DFT results

triclinic BaCuGa (P-1, no. 2) | r2SCAN+rVV10 | Ga 4p electron count per atom (filled states): 2.9 | Ga 4p-band center vs. E_F (occupied states): -2.12 eV